Calculated properties

crystal & space group & case & theory & remark & result \\
\hline
SrBi2O6 & P-31m & - & r²SCAN & doubtful: two programs disagree under PBEsol & 589 nm extinction coefficient 0.069 \\
Ca3Sc2O6 & I4/mmm & - & MACE-MPA-0+D3(BJ) (machine-learned potential) & without LO-TO splitting & maximum zone-center phonon frequency (no LO-TO splitting) 726 1/cm \\
InAl3As4 & P2/c & - & HSE06 & - & electronic density of states near the Fermi level (within about 0.4 eV) 0.338 states/eV per atom \\
SnSTe & I212121 & - & r²SCAN & - & formation energy -0.27 eV per atom \\
SrH4O2Br2 & C2/m & - & PBEsol & - & minimum optical phonon frequency ω_min at the Γ point (imaginary modes negative) 26.32 1/cm; one-third of the trace of the high-frequency dielectric tensor 2.410; directionally averaged long-wavelength refractive index 1.552 \\
Sr2TiPtO6 & P4/mcc & - & PBEsol & - & mean atomic volume 12.1 Å3/atom \\
CoPd & Pmma & (001) plane strained biaxially by +3%, remaining dimensions unchanged & PBEsol & - & mean NN distance 2.591 Å; shortest Co–X distance (X in the first shell) 2.591 Å; longest Co–neighbour distance in the first coordination sphere 2.716 Å \\
B-Ta2O5 & C2/c & (001) plane strained biaxially by +1.5% & MACE-MPA-0+D3(BJ) (machine-learned potential) & - & strain energy Es 4.415 meV atom⁻¹; average in-plane normal stress (+ tensile, − compressive) 3.834 GPa \\
Ti2Nb3Ru5 & P4/mmm & at 5 GPa & SOGGA & - & electronic density of states near the Fermi level (within about 0.2 eV) 0.875 states/eV per atom \\
MgLu2O4 & Cmce & - & HSE06+BSE & - & index of refraction n at a wavelength of 589 nm accounting for electron-hole attraction 2.094 \\
Ge2Ga2Te5 & P-3m1 & (0001) plane strained biaxially by +1%, remaining dimensions unchanged & rev-vdW-DF2 & doubtful & strain energy Es 1.533 meV atom⁻¹ \\
As4Se2S3 & C2/c & -3.6% axial strain along [100] at fixed cross-section & r2SCAN+rVV10 & - & mh* (harmonic average over directions) 0.368 m₀; median of the optical transition energies 3.869 eV \\